Sc6O5N in Pmmm, #47 | linear response in r2SCAN | electron-phonon interaction constant λ: 0.87